DFT results

rocksalt TaC (-2.4% biaxial strain in the (111) plane) was studied in PBEsol, where its N(E) within ~0.2 eV of EF equals 0.295 states/eV per atom, its Fermi velocity averaged over the Fermi surface equals 9.901 10⁵ m/s, its strain-induced change in total energy equals 27.35 meV atom⁻¹ and its mean in-plane normal stress in the tension-positive convention equals -17.21 GPa.

Within HSE06, tetragonal MnPt2Sb (I4/mmm) (on the lattice of MnRh2Sb) is found to have a N(E) within ~0.2 eV of EF of 0.315 states/eV per atom, a spin polarisation of the electronic states near the Fermi level of 7.36 % and a max. atomic spin moment ms of 4.315 μB.

Within mBEEF, tetragonal ScNiBi2 (P4/nmm) is found to have a N(E) within ~0.2 eV of EF of 0.574 states/eV per atom.

Within AM05, monoclinic Rb3KMg2Pb2 (Pm) is found to have a N(E) within ~0.2 eV of EF of 0.348 states/eV per atom.

Within WC, cubic WO2 (Fm-3m) is found to have a N(E) within ~0.2 eV of EF of 1.464 states/eV per atom and a Fermi velocity averaged over the Fermi surface of 2.038 10⁵ m/s.

cubic Sc3GaO (Pm-3m) was studied in BEEF-vdW, where its N(E) within ~0.2 eV of EF equals 0.623 states/eV per atom.

quaternary Heusler MnRhCoSn (F-43m) was studied in PBEsol+SOC, where its N(E) within ~0.2 eV of EF equals 0.298 states/eV per atom, its max. atomic spin moment ms equals 3.486 μB and its maximum on-site orbital magnetic moment (absolute value) equals 0.050 μB.

rhombohedral In2Ga3NSb4 (R3m) was studied in WC, where its N(E) within ~0.2 eV of EF equals 0.210 states/eV per atom.

Si2BGe (C2/m) (on the lattice of Si2CGe) was studied in BLYP (remark: doubtful: a label or description may not fit the structure that was computed), where its N(E) within ~0.2 eV of EF equals 0.474 states/eV per atom.

monoclinic Cu2HgGeSeTe3 (Cm) (+2.4% biaxial strain in the (001) plane) was studied in PBEsol, where its N(E) within ~0.2 eV of EF equals 0.083 states/eV per atom, its strain-induced change in total energy equals 5.194 meV atom⁻¹ and its mean in-plane normal stress in the tension-positive convention equals 1.303 GPa.

orthorhombic Rb2PdPtO4 (Amm2) was studied in PBEsol, where its N(E) within ~0.2 eV of EF equals 0.774 states/eV per atom.

orthorhombic Ta3W3Mo2 (Immm) (-1.2% uniaxial strain along [001]) was studied in WC, where its N(E) within ~0.2 eV of EF equals 0.480 states/eV per atom.

Within r2SCAN, tetragonal TiNi6Ga (P4/mmm) (+1.8% shear strain between [100] and [001]) is found to have a N(E) within ~0.2 eV of EF of 0.763 states/eV per atom, a strain-induced change in total energy of 1.573 meV atom⁻¹ and a σ_shear of 2.491 GPa.

monoclinic Ca3Hg2AsP3 (Cm) was studied in WC, where its N(E) within ~0.2 eV of EF equals 0.093 states/eV per atom.

Within WC, hexagonal ScTe (P6_3/mmc) (+1.5% biaxial strain in the (10-10) plane) is found to have a N(E) within ~0.2 eV of EF of 0.559 states/eV per atom, a strain-induced change in total energy of 3.199 meV atom⁻¹ and a mean in-plane normal stress in the tension-positive convention of 1.548 GPa.

Within LDA, tetragonal FeCuGa2 (P4/mmm) (+2.4% uniaxial strain along [001]) (remark: doubtful: it relaxed to a cell whose proportions differ from the given one's by over 8%) is found to have a N(E) within ~0.2 eV of EF of 0.637 states/eV per atom, a Fermi velocity averaged over the Fermi surface of 3.763 10⁵ m/s, a spin polarisation of the electronic states near the Fermi level of 2.68 %, a max. atomic spin moment ms of 0.706 μB, a magneto-crystalline anisotropy energy per atom (positive values indicate an easy axis) of 0.014 meV atom⁻¹ and a magnetocrystalline anisotropy energy density (positive for an easy axis) of 0.186 MJ/m³.